When ordered Sn0.625Si0.375 [P-43m, No. 215] is calculated with PET-OMat-S (machine-learned potential), the estimated Vickers hardness (empirical correlation) is 4.607 GPa, the polycrystalline longitudinal sound velocity is 4.305 km/s, the S-wave velocity of the polycrystalline material is 2.553 km/s and the Debye temperature from elastic constants is 270.7 K. We ran PBEsol on Sr2AuO2I [R-3m, No. 166] and found that its formation energy from the elements is -1.97 eV per atom.